DFT results

According to LDA, the (100) surface of AgCuIn2Te4 in I-42m (6.3 Å film) has a calculated minimum direct band gap of 0.497 eV. According to r2SCAN, URhAl in P-62m has a density of electronic states g(E) within roughly 0.4 eV on either side of the Fermi level of 1.069 states/eV per atom, a degree of spin polarisation around EF of 43.52 % and a largest single-site spin moment (m_max) of 2.087 μ_B. Measurements on URhAl (P-62m) find an ordered moment of 0.94 μB (ZrNiAl type, for U, polarized neutron diffraction).